[non-spin-polarized r²SCAN+rVV10//rev-vdW-DF2] reaction RhO(MeCp)* → Rh(MeCp)* + O* on Rh(100) (remark: the same calculation in rev-vdW-DF2 missed its lab check; these minima needn't be the lowest): forward activation energy from the local minimum immediately preceding the transition state = 0.253 eV, Ea,rev from the local minimum directly following the TS = 0.085 eV
[non-spin-polarized r²SCAN+rVV10//rev-vdW-DF2] reaction Cu(dmap)* → Cu(CH3N(CH3)CH2C(CH3)O)* + H* on η2-CuAl(001), dmap: 1-dimethylamino-2-propoxide (remark: the same calculation in rev-vdW-DF2 missed its lab check; these minima needn't be the lowest): forward activation energy from the local minimum immediately preceding the transition state = 1.230 eV, Ea,rev from the local minimum directly following the TS = 0.048 eV